Task: estimate the r2SCAN ΔSCF on HSE06 geometries result for an N atom (bonded to 4 Ga at 1.90 to 1.95 Å; 3.2 Å from the defect's centre; 1.7 Å into the GaN from the interface at the Ga face (0001) of GaN) at an N vacancy with added O (charge +1; 1.5 Å into the GaN from the interface at the Ga face (0001) of GaN) in a stack of Al$_2$O$_3$-on-GaN heterostructure with (0001) substrate orientation (remark: atoms' shifts narrowly missed their lab check; one small model of the interface; the glass has partly ordered).
Answer: N 1s core-level shift relative to the mean binding energy inside defect-free GaN 0.43 eV

Q: What does LAK on r2SCAN geometries give for an O atom (bonded to 1 In and 3 Ga; 3.83 Å from the defect) at interstitial H (charge -1; as H on metal; nearest metals Ga at 1.5 Å, Ga at 2.5 Å, Ga at 2.7 Å, In at 2.9 Å and In at 3.2 Å) in amorphous In-Ga-Zn oxide (In:Ga:Zn = 2:3:1) (remark: such values missed their lab check; a learned potential made the glass; usually not the lowest form at this charge)?
A: The ¹⁷O QCC (C_Q) is 4.35 MHz.

Q: What does r2SCAN+rVV10 on r2SCAN geometries give for interstitial In in amorphous Y$_2$O$_3$ (Fermi level at mid-gap) (remark: not checked against measurements; a learned potential made the glass)?
A: The q of the most stable charge state is 3 e.

Task: estimate the r2SCAN+rVV10 result for the reaction O-H* + Si2H6 → O-SiH3* + SiH4 (first ligand exchange) on amorphous InGaZnO4 with 6.9 OH per nm² (1.16 nm² cell) (remark: one patch of a glass that a learned potential made).
Answer: d(Si–O) of the new bond in the product 1.62 Å